First-principles data

(2,4-dimethylpentadienyl)(ethylcyclopentadienyl)ruthenium adsorbed on OH- and NH-terminated β-Si3N4(0001) (6.0 OH/nm², 6.0 NH/nm²) (A = 1.50 nm² per cell) was studied in ωB97M-V//r2SCAN+rVV10 (remark: not checked against measurements; the slab has a lower form), where its molecular ΔE_ads (negative for binding) equals -1.10 eV.
A substitutional Te impurity (Te_Si) in Si (+1 charge state with 1 unpaired e⁻) was studied in HSE06 (partly with r2SCAN force constants) + T-matrix (remark: not checked against measurements; leaves out scattering by the defect's spin or reorientation; from a small supercell, whose images affect the defect strongly), where its frequency of resonant phonon scattering equals 2.4 THz.
HCOOH on Cl-precovered Rh(111) (6.0 Cl/nm²) (in-plane cell area 1.01 nm²) was studied in optB88-vdW//rev-vdW-DF2 (remark: the same calculation in rev-vdW-DF2 missed its lab check on clean surfaces; an adsorbed state may be short-lived), where its change in E_ads with respect to the pristine surface (positive = less strongly bound) equals -0.01 eV.
a free-standing (011) film of 8 cation layers cut from polar orthorhombic (Pca21) ZrO2 (polar axis c, 1×2 cell, with 1 × (O²⁻ added on the positive face and O²⁻ taken off on the negative face) per 76 Å² cell) was studied in r2SCAN+rVV10 (remark: not checked against measurements), where its ⟨d_bond⟩ in cation layer 7 from the P+ face equals 2.141 Å and its ⟨d_bond⟩ in cation layer 8 from the P+ face equals 2.072 Å.